compound & space group & functional & ε(0) & experiment \\
\hline
Al$_2$O$_3$ & R$\bar{3}$ & GGA-PBEsol & 9.5 & Al2O3 (corundum, R-3c): static permittivity 10 (microwave ceramic) \\